Calculated properties

silicon dangling bond with O_2Ge back-bonds near the interface of a SiO₂ layer on Ge(001), 1.1 Å into the amorphous SiO2 from interface 2, total charge 0, reaction: Si• + HCl → Si-Cl + H
functional: HISS
remark: one path at one site in one model; not checked against measurements
energy of the initial state with respect to the neutral dangling bond plus free HCl: 0.63 eV
transition-state energy relative to the isolated neutral dangling bond and gas-phase HCl: 0.89 eV
reaction energy for infinitely separated reactants and products: 0.08 eV

interfacial Ge dangling bond (Si₂Ge back-bonds) at SiO₂ on unstrained Si₀.₅Ge₀.₅(001), 0.5 Å into the Si0.5Ge0.5 from interface 2, total charge 0, reaction: Ge• + HCl → Ge-Cl + H
functional: LC-ωPBE
remark: one path at one site in one model; the released atom ends up bonded, not free; not checked against measurements
energy of the initial state with respect to the neutral dangling bond plus free HCl: 0.79 eV
FS energy referenced to the separated reactants, neutral dangling bond and gas-phase HCl: 0.21 eV

a Ge dangling bond (backed by two Si and one Ge) near the interface of SiO2 on relaxed Si0.25Ge0.75(001), 0.9 Å into the Si0.25Ge0.75 from interface 1, total charge 0, reaction: among the atoms of Ge• + HCl, a step that breaks Cl-H and forms Ge-H and Si-Cl
functional: RPBE
remark: one path at one site in one model; only one step of a longer route, starting from an intermediate; not checked against measurements
energy of the initial state with respect to the neutral dangling bond plus free HCl: 0.86 eV